* gaseous Rh(CO)2(NO), name: dicarbonyl(nitrosyl)rhodium: G0W0@ωB97X-D3(BJ)//ωB97X-D3(BJ) (remark: not checked against measurements) binding energy of occupied level 7, counted from the highest, with levels of like energy grouped 16.9 eV, binding energy of occupied level 8, counted from the highest, with levels of like energy grouped 17.9 eV, binding energy of occupied level 9, counted from the highest, with levels of like energy grouped 19.3 eV, binding energy of occupied level 10, counted from the highest, with levels of like energy grouped 22.4 eV, binding energy of occupied level 11, counted from the highest, with levels of like energy grouped 35.3 eV, binding energy of occupied level 12, counted from the highest, with levels of like energy grouped 36.9 eV
* gaseous S(OiPr)2, name: diisopropoxosulfur: G0W0@ωB97X-D3(BJ)//ωB97X-D3(BJ) binding energy of occupied level 7, counted from the highest, with levels of like energy grouped 13.4 eV, binding energy of occupied level 8, counted from the highest, with levels of like energy grouped 13.8 eV, binding energy of occupied level 9, counted from the highest, with levels of like energy grouped 13.9 eV, binding energy of occupied level 10, counted from the highest, with levels of like energy grouped 14.0 eV, binding energy of occupied level 11, counted from the highest, with levels of like energy grouped 15.2 eV, binding energy of occupied level 12, counted from the highest, with levels of like energy grouped 15.6 eV
* gaseous WF4, name: tungsten tetrafluoride: G0W0@ωB97X-D3(BJ)//ωB97X-D3(BJ) (remark: not checked against measurements) binding energy of occupied level 7, counted from the highest, with levels of like energy grouped 18.4 eV, binding energy of occupied level 8, counted from the highest, with levels of like energy grouped 19.0 eV, binding energy of occupied level 9, counted from the highest, with levels of like energy grouped 36.8 eV, binding energy of occupied level 10, counted from the highest, with levels of like energy grouped 37.8 eV
* gaseous AgCl(PMe3), name: chloro(trimethylphosphine)silver: G0W0@ωB97X-D3(BJ)//ωB97X-D3(BJ) (remark: not checked against measurements) binding energy of occupied level 7, counted from the highest, with levels of like energy grouped 13.3 eV, binding energy of occupied level 8, counted from the highest, with levels of like energy grouped 14.8 eV, binding energy of occupied level 9, counted from the highest, with levels of like energy grouped 15.3 eV, binding energy of occupied level 10, counted from the highest, with levels of like energy grouped 16.0 eV, binding energy of occupied level 11, counted from the highest, with levels of like energy grouped 16.4 eV, binding energy of occupied level 12, counted from the highest, with levels of like energy grouped 19.0 eV
* gaseous PH2(NiPr2), name: (diisopropylamino)phosphine: G0W0@ωB97X-D3(BJ)//ωB97X-D3(BJ) binding energy of occupied level 7, counted from the highest, with levels of like energy grouped 13.1 eV, binding energy of occupied level 8, counted from the highest, with levels of like energy grouped 13.7 eV, binding energy of occupied level 9, counted from the highest, with levels of like energy grouped 14.0 eV, binding energy of occupied level 10, counted from the highest, with levels of like energy grouped 14.3 eV, binding energy of occupied level 11, counted from the highest, with levels of like energy grouped 15.0 eV, binding energy of occupied level 12, counted from the highest, with levels of like energy grouped 15.9 eV
* gaseous Sc(NMe2)2(OH), name: bis(dimethylamido)(hydroxo)scandium: G0W0@ωB97X-D3(BJ)//ωB97X-D3(BJ) (remark: not checked against measurements) binding energy of occupied level 7, counted from the highest, with levels of like energy grouped 12.9 eV, binding energy of occupied level 8, counted from the highest, with levels of like energy grouped 13.5 eV, binding energy of occupied level 9, counted from the highest, with levels of like energy grouped 14.7 eV, binding energy of occupied level 10, counted from the highest, with levels of like energy grouped 15.1 eV, binding energy of occupied level 11, counted from the highest, with levels of like energy grouped 15.1 eV, binding energy of occupied level 12, counted from the highest, with levels of like energy grouped 15.5 eV
* gaseous Zn(OSiMe3), name: (trimethylsiloxo)zinc: G0W0@ωB97X-D3(BJ)//ωB97X-D3(BJ) (remark: not checked against measurements) binding energy of occupied level 7, counted from the highest, with levels of like energy grouped 13.3 eV, binding energy of occupied level 8, counted from the highest, with levels of like energy grouped 13.7 eV, binding energy of occupied level 9, counted from the highest, with levels of like energy grouped 14.1 eV, binding energy of occupied level 10, counted from the highest, with levels of like energy grouped 14.3 eV, binding energy of occupied level 11, counted from the highest, with levels of like energy grouped 15.3 eV, binding energy of occupied level 12, counted from the highest, with levels of like energy grouped 15.5 eV
* gaseous MnCp, name: (cyclopentadienyl)manganese: G0W0@ωB97X-D3(BJ)//ωB97X-D3(BJ) (remark: not checked against measurements) binding energy of occupied level 7, counted from the highest, with levels of like energy grouped 13.2 eV, binding energy of occupied level 8, counted from the highest, with levels of like energy grouped 13.2 eV, binding energy of occupied level 9, counted from the highest, with levels of like energy grouped 13.4 eV, binding energy of occupied level 10, counted from the highest, with levels of like energy grouped 13.8 eV, binding energy of occupied level 11, counted from the highest, with levels of like energy grouped 14.0 eV, binding energy of occupied level 12, counted from the highest, with levels of like energy grouped 17.6 eV
* gaseous Pt(C2Me2)(CO)2, name: (2-butyne)dicarbonylplatinum: G0W0@ωB97X-D3(BJ)//ωB97X-D3(BJ) (remark: not checked against measurements) binding energy of occupied level 7, counted from the highest, with levels of like energy grouped 14.5 eV, binding energy of occupied level 8, counted from the highest, with levels of like energy grouped 14.8 eV, binding energy of occupied level 9, counted from the highest, with levels of like energy grouped 14.9 eV, binding energy of occupied level 10, counted from the highest, with levels of like energy grouped 14.9 eV, binding energy of occupied level 11, counted from the highest, with levels of like energy grouped 15.9 eV, binding energy of occupied level 12, counted from the highest, with levels of like energy grouped 16.0 eV
* gaseous GeCl2(C2H4), name: dichloro(ethylene)germanium: G0W0@ωB97X-D3(BJ)//ωB97X-D3(BJ) binding energy of occupied level 7, counted from the highest, with levels of like energy grouped 14.0 eV, binding energy of occupied level 8, counted from the highest, with levels of like energy grouped 15.7 eV, binding energy of occupied level 9, counted from the highest, with levels of like energy grouped 16.9 eV, binding energy of occupied level 10, counted from the highest, with levels of like energy grouped 17.0 eV
* gaseous TaPhF4, name: tetrafluoro(phenyl)tantalum: G0W0@ωB97X-D3(BJ)//ωB97X-D3(BJ) (remark: not checked against measurements) binding energy of occupied level 7, counted from the highest, with levels of like energy grouped 14.8 eV, binding energy of occupied level 8, counted from the highest, with levels of like energy grouped 15.0 eV, binding energy of occupied level 9, counted from the highest, with levels of like energy grouped 15.1 eV, binding energy of occupied level 10, counted from the highest, with levels of like energy grouped 15.1 eV, binding energy of occupied level 11, counted from the highest, with levels of like energy grouped 15.5 eV, binding energy of occupied level 12, counted from the highest, with levels of like energy grouped 15.6 eV
* gaseous CrBr, name: chromium monobromide: G0W0@ωB97X-D3(BJ)//ωB97X-D3(BJ) (remark: not checked against measurements) binding energy of occupied level 7, counted from the highest, with levels of like energy grouped 10.7 eV, binding energy of occupied level 8, counted from the highest, with levels of like energy grouped 22.1 eV